{"compound": "NaSrIrH6", "space_group": "F-43m", "method": "DFT-LDA", "Hill-averaged Poisson ratio": 0.255, "polycrystalline longitudinal sound velocity [km/s]": 4.011, "polycrystalline shear wave velocity [km/s]": 2.300, "Debye temperature from elastic constants [K]": 343.4}